DFT results

B2S (I41/amd) / HSE06 hybrid DFT / calculated electronic band gap 1.61 eV